First-principles data

We ran DFT (PBEsol) on AuMn (Pm-3m) (on the lattice of VMn) and found that its net magnetization is 1.56 μB per atom.